Within r²SCAN, CaPd2P2 in I4/mmm, no. 139 (fixed CaPd2As2 cell) is found to have a calculated band gap of 0.00 eV. Experiment gives unstrained CaPd2P2 (ThCr2Si2 type, I4/mmm) a band gap of 0 eV (a metal, no gap).

Within GGA-PBE, ordered Ge0.25Si0.75 in R3m, no. 160 (at 1.5 GPa) is found to have a calculated band gap of 0.53 eV.

Within HSE06@PBE, alpha-LiAlO2 in R-3m, no. 166 ((0001) in-plane biaxial strain of -0.75%) is found to have a calculated band gap of 8.55 eV.

Within revPBE, GeC7 in P-43m, no. 215 is found to have a calculated band gap of 2.48 eV.

ordered Cs0.5Na0.5F in R-3m, no. 166 was studied in PW91, where its calculated band gap equals 5.53 eV.

Mn6O in P-31m, no. 162 (+0.5% [0001] uniaxial strain) was studied in GGA-PBEsol, where its calculated band gap equals 0.00 eV.

Mn2OS in P-6m2 (at 10 GPa) was studied in rSCAN, where its calculated band gap equals 0.00 eV.

Within SCAN, ordered SnS0.5Se1.5 in Pm, no. 6 (+2.4% strain along [001], no Poisson relaxation) (remark: doubtful: the k-points may have missed a band edge, or a crossing of bands) is found to have a calculated band gap of 0.74 eV.